Calculated properties

crystal & theory & remark & result \\
\hline
an adatom of I on free-standing monolayer 2H-MoS2 & rev-vdW-DF2 & not checked against measurements & formation energy for q = 0 with μ_I = E(bulk I) 0.86 eV \\
Ti on W's site beside O on Se's site in free-standing monolayer 2H-WSe2 & r²SCAN+rVV10 & not checked against measurements & formation energy when neutral (from hcp Ti, O2 gas, bcc W and solid Se) -2.99 eV \\
Pd on N's site in free-standing monolayer h-BN & rev-vdW-DF2 & a lower bound, as the guest's own compounds aren't counted; not checked against measurements & E^f(q = 0) at the B-rich limit, Pd chemical potential set by bulk fcc Pd 4.37 eV; E^f(q = 0) at the N-rich limit, Pd chemical potential set by bulk fcc Pd 6.92 eV \\
W_S in freestanding 1L WS$_2$ (2H phase, biaxial strain ε = +2%) & r²SCAN+rVV10 & not checked against measurements & neutral defect formation energy referenced to bcc W and α-S 7.00 eV; E$_f$ (q = 0, W-rich) 5.75 eV; E$_f$ (q = 0, S-rich) 9.51 eV \\
free-standing 2H-MoSe$_2$ monolayer with C at the Se site & r²SCAN+rVV10 & not checked against measurements & formation energy when neutral (from graphite and solid Se) 3.30 eV \\
free-standing 2H-MoTe$_2$ monolayer with Zr at the Mo site & rev-vdW-DF2 & not checked against measurements & E$_f$(q = 0), μ_Zr = μ(hcp Zr), μ_Mo = μ(bcc Mo) -0.83 eV \\